With r2SCAN ΔSCF on r2SCAN+rVV10 geometries, we obtain for a surface Mo atom (bonded to 10 Mo, and to 2 C and Co of the adsorbate; 0.2 Å below the adsorbate-free surface's top heavy atom) beside intact adsorbed Co(CO)3(NO) on adsorbate-free Mo (110) facet (coverage 0.89 per nm²) (remark: its lab check passed, but had no case like this) a Mo 3d5/2 core-level binding energy relative to E_F (calibrated against one experimental peak) of 227.39 eV, a binding energy offset of the molybdenum 3d5/2 photoemission peak from the substrate's own peak of -0.51 eV, an initial-state contribution to the Mo 3d5/2 core-level shift relative to the substrate peak of -0.49 eV and a final-state contribution to the Mo 3d5/2 core-level shift relative to the substrate peak of -0.02 eV.